When ordered VS₁.₅Te₀.₅ (P3m1, No. 156) (using the Mo₂S₃Te cell parameters) is calculated with PBE+D3(BJ), the density of states within about 0.2 eV of the Fermi energy is 0.586 states/eV per atom, the DOS spin polarization near E_F is -48.76 % and the maximum spin magnetic moment on a single atom is 0.667 μ_B.